DFT (PBEsol) gives Mg2Ga2O5 in R3m an electron effective mass of 0.26 m₀.
HISS predicts that CdNi6Ta in P4/mmm, no. 123 (on the lattice of TaNi6In) has a calculated energy gap of 0.00 eV.
hybrid DFT (HSE06) gives HfLi2Sr2Se5 in C2/m, no. 12 (-0.5% biaxial strain in the (001) plane) a calculated minimum direct band gap of 1.870 eV, an E(ε) − E(0) of 0.364 meV atom⁻¹ and an average in-plane stress (σxx + σyy)/2 (tensile > 0) of -0.477 GPa.
DFT (PBEsol) gives Bi3Mn6SeS2 in C2/m, no. 12 an enthalpy of mixing ΔH_mix from the R-3m end members Mn2BiS and Mn2BiSe of -2.851 meV atom⁻¹, a Voigt-Reuss-Hill Poisson ratio ν_VRH of 0.265, a longitudinal wave velocity of the polycrystalline aggregate of 3.718 km/s, a transverse wave speed cT in a polycrystalline solid of 2.103 km/s and an elastic Debye temperature θD of 266.1 K.
optB88-vdW predicts that 3R-TaS2 (-3% uniaxial strain along [0001], other dimensions held) has a lowest q = 0 optical phonon frequency ν_opt (minus sign if imaginary) of 226.2 1/cm.
r²SCAN+rVV10 predicts that Hf2ZrS4Se2 in Cm (remark: doubtful) has an electron effective mass of 0.60 m₀.
DFT-LDA predicts that YLaO2 in R-3m, no. 166 has a lowest q = 0 optical phonon frequency ν_opt (minus sign if imaginary) of 96.41 1/cm.
PBEsol+D3(BJ) gives wurtzite ZnSe in P63mc (-4.5% biaxial strain in the (10-10) plane) a calculated minimum direct band gap of 1.438 eV. In the lab, unstrained ZnSe (wurtzite, P63mc) shows a band gap of 2.8 eV (300 K, direct).